Calculated properties

r2SCAN on r2SCAN+rVV10 geometries run on InGaZnO4 (amorphous, 6.9 surface OH per nm²), N atom (in C2H7GaNO; bonded to 2 C and Ga, and to Ga of the surface) of the adsorbed product of the step O-Ga(NMe2)2* + H2O → O-Ga(NMe2)(OH)* + HNMe2 (earlier: Ga(NMe2)3 monomer binds at O-H and loses NMe2 as HNMe2), 0.86 nm⁻² coverage (remark: one small patch, and a learned potential made the glass; the surface is metastable, as it has a lower form; the product may have lower forms) finished: ground-state QTAIM charge of N = -1.25 e, atoms-in-molecules (AIM) charge on N with the core vacancy present and its charge counted = -1.20 e, change in adsorbate Bader electron population from the ground state to the core-hole state (overestimates electron transfer) = 0.29